At the r²SCAN+rVV10 level, TiSn3S4Se4 [Pm] shows a density of states within about 0.4 eV of the Fermi level of 0.205 states/eV per atom. According to CHGNet 0.3.0 (machine-learned potential), hexagonal hafnium diboride (+3% [0001] uniaxial strain) (remark: without LO-TO splitting) has a highest zone-center phonon of 647 cm-1.